DFT results

1. CdGa4Bi4Se (space group R3m): DFT-HSE06 ΔHf -0.18 eV/atom
2. SrAu2GaSn (space group I-4m2): vdW-DF2 (remark: doubtful: it relaxed to a cell whose proportions differ from the given one's by over 8%) ΔHf -0.54 eV/atom